Calculations on near-interface C_O in an a-HfO2/a-InGaZn4O7 stack (0.2 angstroms inside the HfO2 (amorphous) from interface 1) with TASK (remark: one site in one model; includes a wider rearrangement of the stack; the same calculation in HSE06 missed its lab check) yield a (+4/0) charge transition level above the a-InGaZn4O7 VBM of 2.20 eV.
With TASK, we obtain for interstitial B near the interface of amorphous Al2O3 on amorphous InGaZn4O7 (1.2 Å into the amorphous InGaZn4O7 from interface 1, bonded to 3 O at charge +3, bonded to 3 O at charge +1) (remark: one site in one model; a metastable level in HSE06; includes a wider rearrangement of the stack; not converged with the cell's size; its depth differs with its charge; the same calculation in HSE06 missed its lab check) a (+2/+1) charge transition level above the a-InGaZn4O7 VBM of 1.15 eV.